strontium thiocyanate (space group #15) by r²SCAN+rVV10 => highest AO figure of merit for longitudinal acoustic waves 28.90 10⁻¹⁵ s³/kg, maximum Brillouin figure of merit n⁷p²/(ρv) 889.2 10⁻⁹ m² s/kg, orientation-averaged dn/dp 28.14 10⁻³ per GPa, largest stress-optical coefficient 22.24 per TPa
spinel magnesium orthogermanate by r2SCAN => highest AO figure of merit for longitudinal acoustic waves 0.56 10⁻¹⁵ s³/kg, maximum Brillouin figure of merit n⁷p²/(ρv) 2.1 10⁻⁹ m² s/kg, orientation-averaged dn/dp -1.34 10⁻³ per GPa, largest stress-optical coefficient 2.95 per TPa
BaHfN2 (space group P4/nmm) by r²SCAN+rVV10 => highest AO figure of merit for longitudinal acoustic waves 23.26 10⁻¹⁵ s³/kg, maximum Brillouin figure of merit n⁷p²/(ρv) 209.2 10⁻⁹ m² s/kg, orientation-averaged dn/dp 5.23 10⁻³ per GPa, largest stress-optical coefficient 21.5 per TPa
AgBC4N4 (space group P-43m) by r²SCAN+rVV10 => highest AO figure of merit for longitudinal acoustic waves 18.40 10⁻¹⁵ s³/kg, maximum Brillouin figure of merit n⁷p²/(ρv) 635.6 10⁻⁹ m² s/kg, orientation-averaged dn/dp 18.43 10⁻³ per GPa
SrPbO2 (space group #11) by r²SCAN+rVV10 => highest AO figure of merit for longitudinal acoustic waves 117.79 10⁻¹⁵ s³/kg, maximum Brillouin figure of merit n⁷p²/(ρv) 881 10⁻⁹ m² s/kg, orientation-averaged dn/dp 41.21 10⁻³ per GPa, largest stress-optical coefficient 32.42 per TPa
zinc-blende BePo (space group F-43m) by r²SCAN+rVV10 => highest AO figure of merit for longitudinal acoustic waves 7.04 10⁻¹⁵ s³/kg, maximum Brillouin figure of merit n⁷p²/(ρv) 76.2 10⁻⁹ m² s/kg, largest stress-optical coefficient 19.9 per TPa
CuAlSeS (space group #9) by r²SCAN+rVV10 => highest AO figure of merit for longitudinal acoustic waves 3.50 10⁻¹⁵ s³/kg, maximum Brillouin figure of merit n⁷p²/(ρv) 194.7 10⁻⁹ m² s/kg, orientation-averaged dn/dp 1.67 10⁻³ per GPa, largest stress-optical coefficient 24.9 per TPa
Ca2Ti3O8 (space group #12) by r²SCAN+rVV10 => highest AO figure of merit for longitudinal acoustic waves 0.88 10⁻¹⁵ s³/kg, maximum Brillouin figure of merit n⁷p²/(ρv) 161.8 10⁻⁹ m² s/kg, orientation-averaged dn/dp 1.51 10⁻³ per GPa, largest stress-optical coefficient 12.8 per TPa